First-principles data

a-InGaZnO<sub>4</sub> model prepared by cooling at 270 K/ps, Ga atom (bonded to 4 O; 2.37 Å from the defect) at interstitial H (charge -1; as a hydroxyl; nearest metals Ga at 2.4 Å, In at 2.5 Å, Zn at 2.6 Å, In at 2.7 Å and Zn at 2.7 Å) by r2SCAN (remark: such values missed their lab check; a learned potential made the glass; it may ionize in a larger cell; metals trap two of the electrons, and in HSE06 such forms are almost never as stable as charge +1; includes a lasting rearrangement of the glass) -> gallium-71 quadrupolar coupling C_Q -22.3 MHz, EFG asymmetry parameter η 0.78